Within PW6B95-D3(BJ) on a saddle from the learned potential OrbMol-v2, the gas-phase ligand exchange Cu(P(CH3)3)(acac) + Si2H6 → CuH(P(CH3)3) + CH3C(O)CHC(CH3)OSiH2SiH3 (acac: acetylacetonate) (remark: not checked against measurements; DFT didn't confirm this saddle) is found to have an electronic energy of the singlet transition state relative to the separated reactants of 55.9 kJ/mol.

the gas-phase reaction Cu(dmap)2 + H → Cu(CH₃N(CH₃)CH₂CH(CH₂)O)(dmap) + H₂ (dmap: 1-dimethylamino-2-propoxide) was studied in PBE0-D3(BJ) on a saddle from the learned potential OrbMol-v2 (remark: not checked against measurements; DFT didn't confirm this saddle), where its electronic energy of the singlet transition state relative to the separated reactants equals 152.7 kJ/mol.

Within PBE0-D3(BJ) on a saddle from the learned potential OrbMol-v2, the gas-phase protolysis Ru(Me-amd)2(CO)2 + HCl → Ru(Me-amd)Cl(CO)2 + HMe-amd (HMe-amd: N,N'-dimethylacetamidine, Me-amd: N,N'-dimethylacetamidinate) (remark: not checked against measurements; DFT didn't confirm this saddle) is found to have a relative electronic energy of the singlet TS for step 1 of 2 (separated reactants taken as zero) of -8.1 kJ/mol.

the gas-phase oxidative addition Cu(hfac) + HI → CuH(hfac)I (hfac: hexafluoroacetylacetonate) was studied in r²SCAN-D4 on a saddle from the learned potential OrbMol-v2 (remark: not checked against measurements; DFT didn't confirm this saddle), where its E(TS) − E(separated reactants), triplet path equals 111.5 kJ/mol.

Within PW6B95-D3(BJ) on a saddle from the learned potential OrbMol-v2, the gas-phase oxidative addition NbHCp2 + H2 → NbH3Cp2 (remark: not checked against measurements; DFT didn't confirm this saddle) is found to have an E(TS) − E(separated reactants), triplet path of 248.8 kJ/mol.

the gas-phase abstraction Ru(C2H5)Cp(CO)2 + Cl → Ru(CH3CH)Cp(CO)2 + HCl was studied in ωB97M-V on a saddle from the learned potential OrbMol-v2 (remark: not checked against measurements; DFT didn't confirm this saddle), where its saddle-point electronic energy relative to the reactant asymptote on the doublet potential energy surface equals -55.5 kJ/mol.

Within PW6B95-D3(BJ) on a saddle from the learned potential OrbMol-v2, the silylation channel of the gas-phase RuCl₄ + Si₂Cl₆ reaction leading to Ru(SiCl₃)Cl₃ + SiCl₄ (remark: not checked against measurements; DFT didn't confirm this saddle; a ground state's spin is unsure) is found to have an electronic energy of the singlet transition state relative to the separated reactants of 78.7 kJ/mol.

Within PBE0-D3(BJ) on a saddle from the learned potential OrbMol-v2, the gas-phase oxygen transfer Cu(acac) + N2O → CuO(acac) + N2 (acac: acetylacetonate) (remark: not checked against measurements; DFT didn't confirm this saddle; a far lower saddle may exist) is found to have an electronic energy of the singlet transition state relative to the separated reactants of 119.2 kJ/mol.

Within r²SCAN-D4 on a saddle from the learned potential OrbMol-v2, the gas-phase ligand exchange Ir(Me-amd)(CO)2 + AlH3 → IrH(CO)2 + AlH2(Me-amd) (Me-amd: N,N'-dimethylacetamidinate) (remark: not checked against measurements; DFT didn't confirm this saddle) is found to have a relative electronic energy of the singlet TS for step 2 of 2 (separated reactants taken as zero) of -225.7 kJ/mol.

Within r²SCAN-D4 on a saddle from the learned potential OrbMol-v2, the gas-phase oxidative addition TaHCp2 + SiH4 → TaH2(SiH3)Cp2 (remark: not checked against measurements; DFT didn't confirm this saddle; strong spin-orbit coupling is left out) is found to have a triplet-path energy of transition state 2 of 2 relative to the isolated reactants (electronic, no ZPE) of 74.2 kJ/mol.

Within PBE0-D3(BJ) on a saddle from the learned potential OrbMol-v2, the gas-phase oxidative addition Ru(PhEt) + HF → RuH(PhEt)F (PhEt: ethylbenzene) (remark: not checked against measurements; DFT didn't confirm this saddle) is found to have an electronic energy of the singlet transition state relative to the separated reactants of 39.8 kJ/mol.

Within PBE0-D3(BJ) on a saddle from the learned potential OrbMol-v2, the gas-phase metathesis of IrH(CO)₄ with SiH₃N(CH₃)₂ to form Ir(N(CH₃)₂)(CO)₄ and SiH₄ (remark: not checked against measurements; DFT didn't confirm this saddle) is found to have an electronic energy of the singlet transition state relative to the separated reactants of 240.0 kJ/mol.

the addition reaction RuOF₄ + SiH₄ → RuH(SiH₃O)F₄ in the gas phase was studied in PW6B95-D3(BJ) on a saddle from the learned potential OrbMol-v2 (remark: not checked against measurements; DFT didn't confirm this saddle), where its electronic energy of the singlet transition state relative to the separated reactants equals 93.3 kJ/mol.

Within PBE0-D3(BJ) on a saddle from the learned potential OrbMol-v2, the gas-phase reaction Si(CH3)2(N(CH3)2)2 + Si(OH)3(Si(OH)3) → Si(CH3)2(N(CH3)2)(Si(OH)3) + Si(OH)3(N(CH3)2) (second reactant: a molecular model of an oxygen vacancy, which is an Si-Si bond; surface modeled: silica) (remark: not checked against measurements; DFT didn't confirm this saddle) is found to have an electronic energy of the singlet transition state relative to the separated reactants of 124.0 kJ/mol.

Within r²SCAN-D4 on a saddle from the learned potential OrbMol-v2, the silylation channel of the gas-phase ReCl₅ + SiH₂Cl₂ reaction leading to Re(SiHCl₂)Cl₄ + HCl (remark: not checked against measurements; DFT didn't confirm this saddle; strong spin-orbit coupling is left out) is found to have an E(TS) − E(separated reactants), triplet path of 92.9 kJ/mol.

Within PBE0-D3(BJ) on a saddle from the learned potential OrbMol-v2, the gas-phase oxidative addition of N₂H₄ to MoI₄ to form Mo(NH₂)₂I₄ (remark: not checked against measurements; DFT didn't confirm this saddle) is found to have a relative electronic energy of the singlet TS for step 2 of 2 (separated reactants taken as zero) of 66.4 kJ/mol.

the gas-phase reaction between GeCl₂ and GeH₃ yielding GeCl and GeH₃Cl by abstraction was studied in ωB97M-V on a saddle from the learned potential OrbMol-v2 (remark: not checked against measurements; DFT didn't confirm this saddle), where its saddle-point electronic energy relative to the reactant asymptote on the doublet potential energy surface equals -7.1 kJ/mol.

the gas-phase ligand exchange RuF5 + SiH3N(CH3)2 → Ru(N(CH3)2)F4 + SiH3F was studied in PW6B95-D3(BJ) on a saddle from the learned potential OrbMol-v2 (remark: not checked against measurements; DFT didn't confirm this saddle), where its saddle-point electronic energy relative to the reactant asymptote on the doublet potential energy surface equals -95.1 kJ/mol.

the silylation channel of the gas-phase RuCl₄ + SiH₂Cl₂ reaction leading to Ru(SiHCl₂)Cl₃ + HCl was studied in PBE0-D3(BJ) on a saddle from the learned potential OrbMol-v2 (remark: not checked against measurements; DFT didn't confirm this saddle; a ground state's spin is unsure), where its E(TS) − E(separated reactants), triplet path equals 0.3 kJ/mol.

Within ωB97M-V on a saddle from the learned potential OrbMol-v2, the vapor-phase conversion of RhF₆ to Rh(CH₃N(CH₃)NH)F₅ by protonolysis with (CH₃)₂NNH₂ (byproduct HF) (remark: not checked against measurements; DFT didn't confirm this saddle) is found to have a transition-state electronic energy relative to the separated reactants (quartet path) of -227.0 kJ/mol.

the gas-phase protolysis NbH3Cp2 + HI → NbH3CpI + CpH was studied in ωB97M-V on a saddle from the learned potential OrbMol-v2 (remark: not checked against measurements; DFT didn't confirm this saddle), where its relative electronic energy of the singlet TS for step 1 of 2 (separated reactants taken as zero) equals 109.3 kJ/mol.